DFT results

Within PBEsol, the band of the Si-O stretch of OH bonded to Si (mixed with the bend of OH bonded to Si; motion of the slab's own bonds; one mode per cell) at the reacting site after the step O-MoOCl3* + H2S → O-MoOCl2(SH)* + HCl (earlier: MoOCl4 binds at O-H and loses Cl as HCl) on α-cristobalite SiO2(101) with 4.9 single silanols per nm² (1.6 nm² cell) (remark: such values missed their lab check in r2SCAN+rVV10; the product may have lower forms) is found to have a harmonic wavenumber of 924 cm-1.